Within r²SCAN with semicore states, an In atom (bonded to 5 O at 2.05 to 2.18 Å) in a-InGaZnO (In:Ga:Zn = 1:1:2) (sample 2, generated by quenching, no defect introduced) (remark: such values missed their lab check, which had only other elements; a learned potential made the glass) is found to have a quadrupole coupling C_Q of ¹¹⁵In of 362 MHz.
Within HSE06 on r²SCAN geometries, an In atom (bonded to 6 O; 2.48 Å from the defect) at interstitial H (charge -1; as H on metal; nearest metals In at 1.8 Å, In at 2.2 Å, In at 2.5 Å, In at 3.0 Å and In at 3.2 Å) in amorphous In-Ga oxide (In:Ga = 2:1) (remark: such values missed their lab check, which had only other elements; a learned potential made the glass; usually not the lowest form at this charge; includes a lasting rearrangement of the glass; the sign means little, as η is near 1) is found to have a quadrupole coupling C_Q of ¹¹⁵In of -319 MHz.
An In atom (bonded to 4 O; 2.72 Å from the defect) at interstitial H (charge -1; as a hydroxyl; nearest metals In at 2.6 Å, Zn at 2.7 Å, In at 2.7 Å, Ga at 3.0 Å and Ga at 3.1 Å) in InGaZnO4 (amorphous, low density, 4.75 g/cm³) was studied in LAK on r²SCAN geometries (remark: such values missed their lab check, which had only other elements; a learned potential made the glass; metals trap two of the electrons, and in HSE06 such forms are almost never as stable as charge +1; the sign means little, as η is near 1), where its quadrupole coupling C_Q of ¹¹⁵In equals -108 MHz.
Within r²SCAN with semicore states, an In atom (bonded to 5 O at 2.01 to 2.27 Å) in a-InGaZnO (In:Ga:Zn = 2:1:1) (sample 5, generated by quenching, no defect introduced) (remark: such values missed their lab check, which had only other elements; a learned potential made the glass) is found to have a quadrupole coupling C_Q of ¹¹⁵In of -325 MHz.